Calculations on the etch step (*O)3SiF + HF(g) → (*O)2SiF2 + *OH (HF breaking the Si-O back bond) on (101) face of α-cristobalite SiO$_{2}$ carrying 4.9 NH$_{2}$ per nm² (supercell cross-section 1.63 nm²) with r2SCAN+rVV10 (remark: the surface is metastable, as it has a lower form) yield a highest occupied level of the slab (before the step, relative to vacuum) of -5.86 eV, a lowest unoccupied level of the slab (before the step, relative to vacuum) of -0.60 eV and a change in the cell's outward dipole (at the transition state, from the surface before the step) of -0.15 e Å.
With r2SCAN+rVV10, we obtain for the etch step HF(g) → F (on 1 La) + H (on 1 OH), with the surface's La-O parted (HF splitting its H-F bond, starting over La and O) on hydroxylated hexagonal La2O3(0001), with 10.0 OH per nm² (supercell cross-section 1.20 nm²) (remark: the surface has many forms, and lower ones may exist; the surface is metastable, as it has a lower form) a highest occupied level of the slab (before the step, relative to vacuum) of -4.61 eV, a lowest unoccupied level of the slab (before the step, relative to vacuum) of -0.85 eV and a change in the cell's outward dipole (with the products adsorbed, from the surface before the step) of -0.23 e Å.
Calculations on the etch step (*Si)Si(OH)3 + HF(g) → *SiH + SiF(OH)3(g) (HF breaking the last Si-Si back bond; once the site has reacted with 2 H2O) on Si(110):H (1 H per top Si) (supercell cross-section 1.25 nm²) with r2SCAN+rVV10 (remark: its k-points omit Γ, so the gap may be too wide) yield a highest occupied level of the slab (before the step, relative to vacuum) of -5.21 eV and a lowest unoccupied level of the slab (before the step, relative to vacuum) of -3.14 eV.
With r2SCAN+rVV10, we obtain for the reaction GaCl(g) → GaCl* (adsorption of a growth species) on clean GaP(110) slab (slab area 1.25 nm² per cell) (remark: its k-points omit Γ, so the gap may be too wide) a highest occupied level of the slab (before adsorption, relative to vacuum) of -5.79 eV, a lowest unoccupied level of the slab (before adsorption, relative to vacuum) of -3.92 eV, a highest occupied level of the slab (with the molecule adsorbed, relative to vacuum) of -5.65 eV and a lowest unoccupied level of the slab (with the molecule adsorbed, relative to vacuum) of -3.84 eV.